- cubic ZrCrNi4 in F-43m, #216, neutral nickel-on-zirconium antisite defect, 24-atom cell: HSEsol (remark: not the ground state) electronic DOS in a window of about ±0.4 eV centered on the Fermi energy 0.477 states/eV per atom, spin polarization near the Fermi level -25.69 %, total magnetic moment per cell 25.06 Bohr magnetons, largest local magnetic moment (spin contribution) 3.719 Bohr magnetons
- WSi4C5 in R3m: DFT-HSE06 electronic DOS in a window of about ±0.4 eV centered on the Fermi energy 0.185 states/eV per atom
- cubic WPd12 in Im-3, #204, cobalt substituting for palladium, 1 in 24: SOGGA electronic DOS in a window of about ±0.4 eV centered on the Fermi energy 1.111 states/eV per atom, spin polarization near the Fermi level -11.39 %, total magnetic moment per cell 2.804 Bohr magnetons, largest local magnetic moment (spin contribution) 2.032 Bohr magnetons
- Mo4MnB2Si in Fmmm: DFT-r2SCAN (remark: not the ground state) electronic DOS in a window of about ±0.4 eV centered on the Fermi energy 0.530 states/eV per atom, spin polarization near the Fermi level 19.31 %, largest local magnetic moment (spin contribution) 2.741 Bohr magnetons
- trigonal TiTa5Al2C4 in P-3m1, #164, vanadium substituting for tantalum (site 2 of 3), 1 in 20: DFT-r2SCAN electronic DOS in a window of about ±0.4 eV centered on the Fermi energy 0.254 states/eV per atom
- enargite-type Cu3SbS4, arsenic substituting for antimony, 1 in 4: OFR2 electronic DOS in a window of about ±0.4 eV centered on the Fermi energy 0.240 states/eV per atom
- triclinic Ca3NiGa3 in P-1, #2: DFT-HSE06 electronic DOS in a window of about ±0.4 eV centered on the Fermi energy 0.472 states/eV per atom
- orthorhombic MnGa6 in Cmcm, #63, lithium substituting for gallium (site 2 of 3), 1 in 24: DFT-HSE06 (remark: doubtful: the run may have ended in a false, metastable or unconverged electronic or spin state) electronic DOS in a window of about ±0.4 eV centered on the Fermi energy 0.338 states/eV per atom, spin polarization near the Fermi level -9.80 %, total magnetic moment per cell 12.69 Bohr magnetons, largest local magnetic moment (spin contribution) 3.707 Bohr magnetons